formula	space group	system	theory	remark	result
F₂N₆Y₅Zr₂	R-3m	-	r2SCAN+rVV10	-	crystallographic density D_x 6.12 g/cm3; cohesive energy per atom 6.70 eV atom⁻¹; total DOS at the Fermi energy 0.211 per eV per atom
BaO₁₇V₁₀	C2/c	-	r2SCAN+U	the magnetic order is undecided	net magnetic moment μ 0.36 Bohr magnetons per atom
Ir₄Na₂Si₄Th	I4/mmm	-	r2SCAN meta-GGA	the magnetic order is undecided	largest atom-resolved magnetic moment 0.15 Bohr magnetons; magnetization 0.06 T; absolute spin polarisation at the Fermi level 0.00 %; magnetic energy difference ΔE = E_other − E_FM (lowest-energy other order) 3 meV per magnetic atom
TlBi2In3S9	P21/m	neutral S vacancy, S-rich	HSE06+D3	-	energy of formation 0.96 eV
WRe2N3	P4/mmm	-	r2SCAN meta-GGA	-	net magnetic moment μ 0.00 Bohr magnetons per atom
O₆Sr₃Ta	P2₁/c	-	r2SCAN meta-GGA	-	crystallographic density D_x 5.88 g/cm3; energy above the lowest-energy combination of other phases 83 meV/atom; cohesive energy per atom 6.03 eV atom⁻¹; total DOS at the Fermi energy 0.35 per eV per atom
Al₂CS	Pna2₁	-	r2SCAN+rVV10	-	modulus of elasticity in shear 73 GPa; E-modulus 183 GPa
Co3B	I4/mcm	(105) surface	r2SCAN meta-GGA	perhaps lowered by a distortion	surface energy γ 2.40 J/m^2
La3PaO7	Cmcm	-	HSE06 hybrid DFT	-	net magnetic moment μ 0.00 Bohr magnetons per atom
Ag2SnSeS2	Cmc21	-	r2SCAN+rVV10	-	volume per atom 25.1 Å^3/atom
AlPSeS3	P-4	-	HSE06+D3	-	volume per atom 22.0 Å^3/atom
LiTa3Os4	Im-3m	(110) surface	r2SCAN meta-GGA	-	surface energy γ 2.96 J/m^2
Fe₂HgMn	P4/nmm	-	r2SCAN meta-GGA	-	Wulff-shape surface energy Σγ_hkl A_hkl/ΣA_hkl 0.97 J/m^2; dominant facet family's share of the equilibrium crystal shape (ECS) area 45 %; equilibrium morphology flatness 2.29; elongation ratio of the Wulff shape 1; equilibrium crystal shape (ECS) sphericity Ψ 0.83; nanoparticle formation energy (size 5 nm) 0.224 eV atom⁻¹
C₃Ga₂Li₂	P-3m1	-	r2SCAN+rVV10	-	crystallographic density D_x 3.24 g/cm3; energy above the lowest-energy combination of other phases 55 meV/atom; cohesive energy per atom 4.79 eV atom⁻¹; total DOS at the Fermi energy 0.13 per eV per atom
F₆MnZn	R-3	start: r²SCAN	G0W0@r2SCAN	-	QP gap E_g from r2SCAN-based G0W0 5.59 eV; minimum direct quasiparticle gap within a single spin channel (G_0W_0, r²SCAN starting point) 5.59 eV; exchange splitting of the conduction band minimum from G0W0 on top of r2SCAN 0.37 eV; VBM spin splitting from G0W0 with an r2SCAN starting point 0.88 eV
Hf2Ni2InSb	I-42d	(110) surface, no spin	r2SCAN meta-GGA	-	surface energy γ 2.00 J/m^2
NaCo2O4	R-3m	(10-17) surface	r2SCAN meta-GGA	-	surface energy γ 0.91 J/m^2
tetragonal SrTiO3	I4/mcm	-	r2SCAN+U+rVV10	-	Wulff-shape surface energy Σγ_hkl A_hkl/ΣA_hkl 1.48 J/m^2; dominant facet family's share of the equilibrium crystal shape (ECS) area 24 %; equilibrium morphology flatness 1; elongation ratio of the Wulff shape 1.07; equilibrium crystal shape (ECS) sphericity Ψ 0.97; nanoparticle formation energy (size 5 nm) -3.349 eV atom⁻¹
MgMnO3	R3c	(11-20) surface	r2SCAN meta-GGA	-	ionization energy 6.41 eV
Bi₅I₈La₃O₈	Cmm2	-	r2SCAN+rVV10	-	compression modulus 35 GPa
LaPt₃Se₄ (211)	Pm-3n	-	DFT-LDA	-	surface energy γ 0.80 J/m^2
N₃TaTi₂	P-3m1	-	r2SCAN meta-GGA	-	volume per atom 9.9 Å^3/atom
Bi2OS2	P4/nmm	-	HSE06+D3	-	formation energy per atom -0.71 eV atom⁻¹
AgBa₂₃O₄₈TcW₇	F-43m	-	HSEsol	-	formation energy per atom -2.60 eV atom⁻¹
ordered Hf₀.₅Zr₀.₅O₂	P2/c	-	r2SCAN meta-GGA	-	compression modulus 190 GPa
CoTe₃ (10-12)	P-31m	spin polarisation off	r2SCAN+rVV10	-	work function φ 5.06 eV
MoN2	P63/mmc	-	r2SCAN+rVV10	-	crystallographic density D_x 7.30 g/cm3; energy above the lowest-energy combination of other phases 7 meV/atom; cohesive energy per atom 5.68 eV atom⁻¹
Na2AgAs	Cmcm	-	HSE06 hybrid DFT	-	calculated minimum direct band gap 1.25 eV
Al₃As₄CdLi	P-43m	-	r2SCAN meta-GGA	-	volume per atom 22.2 Å^3/atom
Ge₂Te₃	R-3m	-	r2SCAN+D4	-	formation energy per atom 0.00 eV atom⁻¹
Mg3Hg2Se5	I-4m2	-	r2SCAN+rVV10	-	net magnetic moment μ 0.00 Bohr magnetons per atom
RhSiTi (013)	Pnma	-	r2SCAN meta-GGA	-	work function φ 4.37 eV